DFT results

Within r²SCAN+rVV10, the band of the rock of SiH3 bonded to N (mixed with the skeletal bend at Si bonded to four N; the higher in wavenumber of 2 such; one mode per cell) at the reacting site after the step N-H* + SiH3(NiPr2) → N-SiH3* + HNiPr2 on β-Si3N4(0001) with 6.0 NH2 and 6.0 NH per nm² (1.5 nm² cell) (remark: the product may have lower forms) is found to have a share of the named motion in the band of 42 %.
The band of the rock of CH3 bonded to N (mixed with the antisymmetric deformation of CH3 bonded to N; the highest in wavenumber of 4 such; 4 modes per cell) at the reacting site after the step Hf(NMe2)4 → Hf(NMe2)3* + NMe2* on clean Ru(0001) (simulation cell of 1.0 nm²) was studied in r²SCAN+rVV10 (remark: the product may have lower forms), where its share of the named motion in the band equals 69 %.
Within r²SCAN+rVV10, the band of the bend of OH bonded to two Al (mixed with the bend of OH bonded to two Al and Hf; the higher in wavenumber of 2 such; 5 modes per cell) at the reacting site after the step O-H* + HfI4 → O-HfI3* + HI on hydroxylated α-Al2O3(0001), with 15.3 bridging OH per nm² (1.4 nm² cell) (remark: the product may have lower forms) is found to have a share of the named motion in the band of 71 %.
The band of the torsion of OH bonded to Si (2 modes per cell) at the reacting site before the step Hf-O-H* + HfCl4 → Hf-O-HfCl3* + HCl (earlier: HfCl4 binds at O-H and loses Cl as HCl, then H2O replaces the grafted group's Cl with OH, releasing HCl (three times)) on SiO$_2$(101) (α-cristobalite, 4.9 single silanols/nm²) (simulation cell of 1.6 nm²) was studied in r²SCAN+rVV10, where its share of the named motion in the band equals 53 %.
Within r²SCAN+rVV10, the band of the Si-Si stretch of SiH2 bonded to two Si (mixed with the motion of the slab's own bonds; the lower in wavenumber of 2 such; one mode per cell) at the reacting site after the step SiH2(g) → SiH2* (at the two atoms of one dimer (bare Si and bare Si)) on silicon (001) (clean, 2x1 reconstruction) (simulation cell of 2.4 nm²) (remark: the product may have lower forms; less sure, as it couples to atoms that were held) is found to have a share of the named motion in the band of 66 %.
Within r²SCAN+rVV10, the band of the in-plane vibration of H bonded to three Mo (mixed with the up-and-down vibration of H bonded to three Mo; the higher in wavenumber of 2 such; one mode per cell) at the reacting site before the step F* + H* → HF (earlier: HF dissociates at a bond to H) on clean Mo(110) (simulation cell of 1.1 nm²) is found to have a share of the named motion in the band of 73 %.
Within r²SCAN+rVV10, the band of the bend of SiH bonded to Cl and two Ge (mixed with the wag of SiH2 bonded to two Ge; the lower in wavenumber of 2 such; one mode per cell) at the reacting site before the step Cl* + H* → HCl(g) (with both atoms from the first of two neighbouring top atoms that aren't dimerised (SiH-Cl and SiH-H); each site atom also has an outer H) on otherwise H-covered Ge(001)-2×1, with its top layer of Si (simulation cell of 2.6 nm²) is found to have a share of the named motion in the band of 66 %.
Within r²SCAN+rVV10, the band of the rock of CH3 bonded to Si (the highest in wavenumber of 3 such; 3 modes per cell) at the reacting site after the step O-H* + SiMe3(NMe2) → O-SiMe3* + HNMe2 on hydroxylated monoclinic HfO$_2$($\bar{1}$11) slab carrying 2.3 bridging and 2.3 terminal OH groups per square nanometer (simulation cell of 1.3 nm²) (remark: the product may have lower forms) is found to have a share of the named motion in the band of 71 %.
Within r²SCAN+rVV10, the band of the wag of NH2 bonded to Ga (mixed with the rock of NH2 bonded to Ga; the highest in wavenumber of 3 such; 6 modes per cell) on GaN(0001) with 0.75 ML NH$_2$ and 0.25 ML NH$_3$ on the top-layer Ga atoms (simulation cell of 1.0 nm²) (remark: the slab has an unscreened polarization field) is found to have a share of the named motion in the band of 60 %.
The band of the rock of SiH2 bonded to Si (mixed with the wag of SiH2 bonded to Si; one mode per cell) at the reacting site after the step Si2H6(g) → Si2H5* + H* (at the two atoms of one dimer (bare Si and bare Si)) on clean Si0.75Ge0.25(001)-2×1 (simulation cell of 2.4 nm²) was studied in r²SCAN+rVV10 (remark: the product may have lower forms), where its share of the named motion in the band equals 45 %.